Simulation summary

| crystal | case | theory | remark | result |
|---|---|---|---|---|
| β-Si3N4(0001) with 6.0 NH2 and 6.0 NH per nm² | etch step (*N)2(*NH)Si(CH3) + HF(g) + H2O(g) → (*N)2(*NH)SiF + CH4(g) + H2O(g) (HF replacing CH3, with H2O as the proton's relay), 1.50 nm² cell | HSE06-D3(BJ)//r²SCAN+rVV10 | not checked against measurements | co-adsorption energy of both molecules before reaction (negative if bound) -1.24 eV; reaction energy (from the separated reactants to the separated products) -1.67 eV; reaction energy (from the separated reactants to the adsorbed products, before desorption) -2.11 eV; desorption energy of both gaseous products 0.44 eV |
| α-cristobalite SiO2(101) surface with 4.9 single silanols/nm² | etch step (*O)2(*S)SiF + HF(g) + H2O(g) → (*O)2SiF2 + *SH + H2O(g) (HF breaking the Si-S back bond, with H2O as the proton's relay; S in place of one of the site's O neighbours), 1.63 nm² slab model | HSE06-D3(BJ)//r²SCAN+rVV10 with a CCSD(T) cluster correction | not checked against measurements | co-adsorption energy of both molecules before reaction (negative if bound) -1.23 eV; reaction energy (from the separated reactants to the separated products) -0.08 eV; reaction energy (from the separated reactants to the adsorbed products, before desorption) -0.45 eV; desorption energy of the gaseous product 0.37 eV |
| dimer-reconstructed Si(100)-(2×1) surface with each dimer atom capped by one H | etch step (*O)2(*SiH)SiF + HF(g) + H2O(g) → (*O)2SiF2 + *SiH2 + H2O(g) (HF breaking the Si-Si dimer bond, with H2O as the proton's relay; O inserted in two of its back bonds), A = 1.18 nm² per surface cell | RPBE//r²SCAN+rVV10 | not checked against measurements | co-adsorption energy of both molecules before reaction (negative if bound) -0.22 eV; reaction energy (from the separated reactants to the separated products) -1.44 eV; reaction energy (from the separated reactants to the adsorbed products, before desorption) -1.33 eV; desorption energy of the gaseous product -0.10 eV |
| H-terminated Ge(111) (one H per surface Ge atom) | etch step (*Ge)3GeH + H2O(g) + H2O(g) → (*Ge)3Ge(OH) + H2(g) + H2O(g) (H2O replacing H, with a second H2O as the proton's relay), 1.25 nm² slab model | HSE06-D3(BJ)//r²SCAN+rVV10 with a ωB97M-V cluster correction | not checked against measurements | co-adsorption energy of both molecules before reaction (negative if bound) -0.47 eV; reaction energy (from the separated reactants to the separated products) 0.06 eV; reaction energy (from the separated reactants to the adsorbed products, before desorption) -0.33 eV; desorption energy of both gaseous products 0.39 eV |